Task: estimate the PBE result for LiScPtSn in F-43m.
Answer: D_calc 8.75 g/cm³, energy above the lowest-energy combination of other phases -85 meV per atom and cohesion energy 4.53 eV atom⁻¹

Task: estimate the r2SCAN result for RbLuTe₂ in P6₃/mmc.
Answer: D_calc 5.85 g/cm³, energy above the lowest-energy combination of other phases 20 meV per atom and cohesion energy 3.95 eV atom⁻¹

Q: What does r²SCAN+U give for dolomite-type MnSn(BO₃)₂?
A: The D_calc is 4.77 g/cm³.
When it is measured, the density is 4.78 g/cm³ (tusionite, dolomite type, calculated from cell, X-ray).

Task: estimate the r2SCAN result for CrFeRhGe in I-4m2.
Answer: D_calc 8.86 g/cm³, energy above the lowest-energy combination of other phases 151 meV per atom, cohesion energy 4.50 eV atom⁻¹ and density of states at the Fermi energy 0.47 per eV per atom